Calculated properties

| Formula | Symmetry | Case | Theory | Remark | Result |
|---|---|---|---|---|---|
| YbZrSi2 | Amm2 | - | DFT-PBE | doubtful | heat of formation -0.61 eV/atom |
| AlGaIn2As4 | R3m | neutral In vacancy (site 2 of 2), 32-atom cell, from the pure elements | MS2 | doubtful: it includes the strain energy of another functional's geometry | energy of formation 3.16 eV |